DFT results

Calculations on a MoPtNi2(100) slab [I-4m2, tetragonal] (film thickness 7.3 Å) with DFT-HSE06 yield a WF of 5.02 eV.
With PBEsol+SOC, we obtain for a TaMn2Si(110) slab [Fm-3m, cubic] (film thickness 4.1 Å) a WF of 4.46 eV.
Calculations on a (10-10) thin film of Mg5Cu (~9 Å slab cut parallel to the {11-20} planes of the hexagonal parent structure) with sX-LDA yield a WF of 3.68 eV.
With DFT-PBEsol, we obtain for the (001) surface of Ti5VIr6 [Immm] (18.2 Å film) a WF of 4.61 eV.
Calculations on a SrRh2As2(001) slab [P2_1/c, monoclinic] (film thickness 12.6 Å) with DFT-HSE06 yield a WF of 4.16 eV.
Calculations on a Ti2W2C3(001) slab [C2/m, monoclinic] (film thickness 15.4 Å) with DFT-r2SCAN yield a WF of 4.04 eV.
With r2SCAN+D3(BJ), we obtain for a freestanding sheet of TeSeF [P-1, triclinic] (3L) a WF of 5.43 eV.
Calculations on the (100) surface of SrMg2InSn [I4mm] (4.7 Å film) with DFT-PBEsol yield a WF of 3.47 eV.
With DFT-r2SCAN, we obtain for neutral Se on the Ni site (Se_Ni) (10-fold site) in a sheet of Ni5AlSe2 (supercell of 32 atoms) (remark: doubtful) a WF of 4.80 eV.
With DFT-r2SCAN, we obtain for a TiW3(110) slab [Fm-3m, cubic] (film thickness 6.7 Å) a WF of 4.81 eV.
Calculations on a freestanding sheet of MnCoTe2 [P-4m2, tetragonal] (1 ML) with rVV10 (remark: doubtful: the cells may be in different spin or electronic states, so their differences needn't come from the stated change) yield a WF of 4.55 eV.
With BEEF-vdW, we obtain for a sheet of HfSTe [P2/m] (1 layer) a WF of 5.18 eV.
With r2SCAN+SOC, we obtain for a Hf4VN4(110) slab [I4/m, tetragonal] (film thickness 19.5 Å) a WF of 2.85 eV.
With BEEF-vdW, we obtain for a Ni2AgCuIn8(110) slab [P422, tetragonal] (film thickness 9.3 Å) a WF of 4.56 eV.
Calculations on a (10-10) thin film of Mg3Ir2PdIn3 (approximately 13 Å thick, indexed in the ordered unit cell, with Al on the outermost In sites) with DFT-r2SCAN yield a WF of 4.02 eV.
With DFT-PBEsol, we obtain for a CoPt4(10-11) slab [R-3m, rhombohedral] (film thickness 9.4 Å) a WF of 5.49 eV.
With r2SCAN+SOC, we obtain for a Sr2Ir2Sn(100) slab [C2/c, monoclinic] (film thickness 9.9 Å) a WF of 2.99 eV.
With HISS, we obtain for a (101) thin film of Ag2In (~8 Å thick ({610} of the parent cubic lattice)) a WF of 4.32 eV.
As measured, the (001) surface of Ta (Im-3m) has a work function of 4.15 eV (single crystal, (001) face). Calculations on the (001) surface of Ta [Im-3m] (8.2 Å film) with SCAN+rVV10 yield a WF of 3.86 eV.
Calculations on the (100) surface of MoCo3 [Pmmn] (4.0 Å film) with optPBE-vdW yield a WF of 5.10 eV.
Calculations on a (100) thin film of BaCaZn (approximately 14 Å thick, indexed in the ordered unit cell, with Cd on the outermost Ca sites) with DFT-HSE06 yield a WF of 2.65 eV.
With DFT-PBEsol, we obtain for a (001) thin film of IrSbAs (thickness: approx. 9 Å, indexing: ordered cell) a WF of 4.72 eV.
With DFT-HSE06, we obtain for a neutral Sb vacancy (site 5 of 6) in a sheet of Sb6S4Se2Te3 (30-atom cell) (remark: doubtful) a WF of 4.64 eV.
Calculations on an AgCu5(110) slab [P4/mmm, tetragonal] (film thickness 3.7 Å) with DFT (LDA) yield a WF of 4.85 eV.